{"formula": "Hf3SnO8", "sg": "#25", "xc": "PBE", "remark": "doubtful", "harmonic average of the effective mass of holes over crystal directions [m_0]": 1.443}
{"formula": "MgZn2Se3", "sg": "#44", "case": "+3% uniaxial strain along [001]", "xc": "PBEsol", "harmonic average of the effective mass of holes over crystal directions [m_0]": 0.300, "E_strained − E_unstrained [meV atom⁻¹]": 2.658, "σ (uniaxial, tension positive) [GPa]": 1.289}
{"formula": "AgZn2GaS4", "sg": "#31", "xc": "r²SCAN", "harmonic average of the effective mass of holes over crystal directions [m_0]": 0.549}
{"formula": "PbZnF4", "sg": "#36", "xc": "r²SCAN", "remark": "doubtful", "harmonic average of the effective mass of holes over crystal directions [m_0]": 2.228}
{"formula": "lutetium niobate", "sg": "#4", "xc": "SCAN", "remark": "doubtful", "harmonic average of the effective mass of holes over crystal directions [m_0]": 2.326}
{"formula": "NaMgF3", "sg": "Pnma", "case": "+4.5% uniaxial strain along [100], other dimensions held", "xc": "PBEsol", "remark": "doubtful", "harmonic average of the effective mass of holes over crystal directions [m_0]": 8.476}
{"formula": "rocksalt barium selenide", "sg": "#225", "case": "at 1 GPa", "xc": "PBE+D3(BJ)", "harmonic average of the effective mass of holes over crystal directions [m_0]": 0.455}
{"formula": "Zn2TiGeO6", "sg": "#146", "case": "on the lattice of Zn2SnGeO6", "xc": "PBE", "remark": "doubtful", "harmonic average of the effective mass of holes over crystal directions [m_0]": 2.107}
{"formula": "zincblende boron phosphide", "sg": "#216", "xc": "PBE", "harmonic average of the effective mass of holes over crystal directions [m_0]": 0.280}
{"formula": "YSc3Al3N7", "sg": "#160", "xc": "BLYP", "remark": "doubtful: the gap is so narrow that the bands may be inverted", "harmonic average of the effective mass of holes over crystal directions [m_0]": 0.455}
{"formula": "InGa4AlN6", "sg": "Cm", "case": "+2% biaxial strain in the (010) plane, other dimensions held", "xc": "PBEsol", "harmonic average of the effective mass of holes over crystal directions [m_0]": 0.412, "E_strained − E_unstrained [meV atom⁻¹]": 11.95, "mean in-plane stress (negative in compression) [GPa]": 7.957}
{"formula": "Au2H2PCl", "sg": "#6", "xc": "PBEsol+D3(BJ)", "harmonic average of the effective mass of holes over crystal directions [m_0]": 0.198}
{"formula": "InNbC2", "sg": "P63mc", "xc": "PBEsol", "harmonic average of the effective mass of holes over crystal directions [m_0]": 0.757}
{"formula": "CdZnTe2", "sg": "P-4m2", "case": "-0.8% uniaxial strain along [001]", "xc": "MS2", "harmonic average of the effective mass of holes over crystal directions [m_0]": 0.205, "E_strained − E_unstrained [meV atom⁻¹]": 0.217, "σ (uniaxial, tension positive) [GPa]": -0.259}
{"formula": "In3AlP2As2", "sg": "#8", "xc": "PW91", "harmonic average of the effective mass of holes over crystal directions [m_0]": 0.117}
{"formula": "Hf3TiO8", "sg": "#38", "case": "on the lattice of Hf3ZrO8", "xc": "PBEsol", "remark": "doubtful", "harmonic average of the effective mass of holes over crystal directions [m_0]": 1.533}
{"formula": "SnSi5Ge6", "sg": "#8", "case": "+1% uniaxial strain along [010]", "xc": "rev-vdW-DF2", "harmonic average of the effective mass of holes over crystal directions [m_0]": 0.124}
{"formula": "hafnium germanate", "sg": "#115", "xc": "BLYP", "remark": "doubtful", "harmonic average of the effective mass of holes over crystal directions [m_0]": 1.558}
{"formula": "Pb2HfSnO6", "sg": "I4mm", "xc": "r²SCAN", "harmonic average of the effective mass of holes over crystal directions [m_0]": 0.684}
{"formula": "Hf2Zr3O10", "sg": "#139", "case": "+3.6% biaxial strain in the (001) plane, other dimensions held", "xc": "PBEsol", "harmonic average of the effective mass of holes over crystal directions [m_0]": 0.700, "E_strained − E_unstrained [meV atom⁻¹]": 52.80, "mean in-plane stress (negative in compression) [GPa]": 20.77}
{"formula": "Sc2InGaSe6", "sg": "#146", "xc": "GLLB-SC", "remark": "doubtful", "harmonic average of the effective mass of holes over crystal directions [m_0]": 0.755}
{"formula": "Cu2InGaO4", "sg": "P2/m", "case": "-3% uniaxial strain along [100]", "xc": "revPBE+D3(BJ)", "remark": "doubtful: the gap is so narrow that the bands may be inverted", "harmonic average of the effective mass of holes over crystal directions [m_0]": 1.134}
{"formula": "W3MoSe8", "sg": "#44", "case": "-1.5% biaxial strain in the (010) plane", "xc": "PBE+D3(BJ)", "harmonic average of the effective mass of holes over crystal directions [m_0]": 0.968, "E_strained − E_unstrained [meV atom⁻¹]": 6.776, "mean in-plane stress (negative in compression) [GPa]": -3.654}
{"formula": "SnSrTi2O6", "sg": "#38", "xc": "r²SCAN", "remark": "doubtful", "harmonic average of the effective mass of holes over crystal directions [m_0]": 1.573}